First-principles data

Compound  Space group  Theory  ΔH_mix relative to In2GaAlAs4 (I-4) and In2GaAlSb4 (I-4) [meV atom⁻¹]
In2GaAlSb2As2  P1, triclinic  rev-vdW-DF2  11.62